Si(100)(2×1) with H–Si–Si–H dimers after taking up 1.7 × 10¹⁴ HF/cm², recoil ejection of H from the surface, kick along the outward normal to the H atom, which has 1 H-Si bond to the surface and is outermost, 1.18 nm² cell at 0 K, one trajectory after a recoil of 3.699 eV by r2SCAN molecular dynamics => H kinetic energy perpendicular to the surface at 2.14 fs 2.57 eV, H kinetic energy perpendicular to the surface at 4.97 fs 1.15 eV, H kinetic energy perpendicular to the surface at 9.26 fs 0.50 eV, H kinetic energy perpendicular to the surface at 15.42 fs 0.24 eV
OH/H-terminated Si₀.₅Ge₀.₅(100), OH on dimer Si and H on dimer Ge, on alternate sides of the row, recoil ejection of H from the surface, kick along the outward normal to the H atom, which has 1 H-Ge bond to the surface and lies 0.64 Å below the highest atom, 1.22 nm² cell at 0 K, one trajectory after a recoil of 3.315 eV by r2SCAN molecular dynamics => H kinetic energy perpendicular to the surface at 2.26 fs 2.33 eV, H kinetic energy perpendicular to the surface at 5.22 fs 1.08 eV, H kinetic energy perpendicular to the surface at 9.55 fs 0.50 eV, H kinetic energy perpendicular to the surface at 15.58 fs 0.25 eV
initially bare W(110), then modified (added H: 1.2 per nm²), recoil ejection of H from the surface, kick along the outward normal to the H atom, which has 3 H-W bonds to the surface and is outermost, 0.85 nm² cell at 0 K, one trajectory after a recoil of 3.276 eV by r2SCAN molecular dynamics => H kinetic energy perpendicular to the surface at 2.21 fs 2.74 eV, H kinetic energy perpendicular to the surface at 4.79 fs 1.70 eV, H kinetic energy perpendicular to the surface at 8.27 fs 0.75 eV, H kinetic energy perpendicular to the surface at 12.52 fs 0.37 eV, H kinetic energy perpendicular to the surface at 19.65 fs 0.18 eV